Calculated properties

Compound, Symmetry, Functional, Mean electron effective mass [m_e]
LaAsP₄, "P2₁/m, monoclinic", r²SCAN, 0.49